With r²SCAN-D4//ωB97X-D3(BJ), we obtain for gaseous MoCl(NCMe) (name: (acetonitrile)chloromolybdenum) (remark: not checked against measurements) a VDE of the rearranged anion of 1.91 eV. Calculations on gaseous TeCl(NHtBu) (name: (tert-butylamido)chlorotellurium) with G0W0@ωB97X-D3(BJ)//ωB97X-D3(BJ) (remark: not checked against measurements) yield an IE of occupied level 8, numbered from the top with degenerate levels merged of 13.2 eV, an IE of occupied level 9, numbered from the top with degenerate levels merged of 13.4 eV, an IE of occupied level 10, numbered from the top with degenerate levels merged of 13.7 eV, an IE of occupied level 11, numbered from the top with degenerate levels merged of 14.2 eV, an IE of occupied level 12, numbered from the top with degenerate levels merged of 14.6 eV and an IE of occupied level 13, numbered from the top with degenerate levels merged of 15.5 eV. With HSE06 + transition-state theory with a kT/h prefactor, we obtain for a regular Si-O bond near the interface of SiO2 on the polar faces of Al0.25Ga0.75N (1.6 Å into the amorphous SiO2 from interface 1, the metal face, (0001), of Al0.25Ga0.75N against SiO2, total charge 0, reaction: Si-O + H2O → Si-OH + H-O) (remark: one path at one site in one model; may include a change elsewhere in the stack; not checked against measurements) a log10(k_rev/s⁻¹) with zero-point energy correction at 125 °C of -26.1 and a log10(k_rev/s⁻¹) with zero-point energy correction at 400 °C of -9.9. With DFT-PBEsol, we obtain for the band of the rock of CH2 bonded to Al and C (mixed with the Al-O stretch of OH bonded to Al and Hf; bend of OH bonded to Al and Hf; the higher in wavenumber of 2 such; one mode per cell) at the reacting site after the step O-H* + AlEt3 → O-AlEt2* + C2H6 on hydroxylated m-HfO2(-111) (2.3 terminal OH and 2.3 μ-OH per nm²) (supercell cross-section 1.3 nm²) (remark: not checked against measurements; the product may have lower forms) an integrated IR absorption intensity per cell, polarised along the surface normal of 36 km/mol. Calculations on an O atom (bonded to 1 Ga and 3 Zn; 3.09 Å from the defect) at an O vacancy (charge 0; the missing O was bonded to 1 In and 2 Ga; nearest metals In at 1.3 Å, Ga at 1.8 Å, Ga at 2.4 Å, In at 3.3 Å and Zn at 3.5 Å) in amorphous In-Ga-Zn oxide (In:Ga:Zn = 2:3:1) with LAK on r²SCAN geometries (remark: such values missed their lab check; a learned potential made the glass) yield a ¹⁷O quadrupole coupling C_Q (eQV_zz/h) of 3.11 MHz. Calculations on a shorted capacitor of wurtzite Al0.86B0.14N (0001) between Mo(111) electrodes (8 cation planes thick, ordered alloy with zigzag chains of the rarer cation, bcc Mo strained to fit the film, abrupt single-domain model) with PBEsol on r²SCAN+rVV10 geometries (remark: the same calculation in r2SCAN+rVV10 missed its lab check; includes any change in the interface's bonding) yield an n-type SBH difference between polarization states (away from minus toward the electrode) of 0.70 eV. With DFT-r2SCAN, we obtain for H_i near the interface of In0.5Ga0.5P grown pseudomorphically on GaAs(001) (7.1 Å from interface 1 on the GaAs side, q = +1: bonded to 1 As and 1 Ga, q = -1: bonded to 1 Ga) (remark: one site in one model; the same calculation in HSE06 missed its lab check) a (+1/-1) charge transition level above the VBM of GaAs of 0.59 eV. Calculations on Hf(CH3)Cp2 adsorbed on Hf/N-terminated HfN(100) with optB88-vdW//rev-vdW-DF2 (remark: the same calculation in rev-vdW-DF2 missed its lab check) yield a formation energy w.r.t. Hf(s) + CH4(g) + H2(g) of 8.86 eV.